Calculated properties

Within DFT-PBEsol, cubic antiperovskite Sr3GeO is found to have a ΔEf of -1.47 eV/atom.

Within SevenNet-0+D3(BJ) (machine-learned potential), KCdSbCl6 in P312 ((0001)-plane biaxial strain: -1%) is found to have a volume of 29.9 Å^3/atom.